Computed values

We ran r2SCAN+rVV10 on PbZnS2 in Pmn2_1, orthorhombic (at 2 GPa) and found that its lattice constant a is 3.914 Å, its lattice constant b is 11.16 Å, its lattice constant c is 4.312 Å, its density is 5.939 g/cm³, its mean distance to the nearest neighbour is 2.463 Å and its shortest distance from S to its first shell of neighbours is 2.255 Å. We ran HSE06 hybrid DFT on Ti2V3C4 in C2/m (at 12 GPa) and found that its density of states within about 0.2 eV of the Fermi level is 0.285 states/eV per atom. We ran r2SCAN meta-GGA on MgLuScIn in F-43m, cubic and found that its density of states within about 0.2 eV of the Fermi level is 0.689 states/eV per atom, its mean Fermi velocity is 3.465 10⁵ m/s, its Drude plasma energy (mean over directions) is 3.271 eV and its resistivity times mean free path, ρλ (mean over directions) is 18.09 10⁻¹⁶ Ω m². We ran PBEsol+D3(BJ) on BaMgZnGa2 in I-4m2, tetragonal and found that its volume is 21.9 Å³ per atom.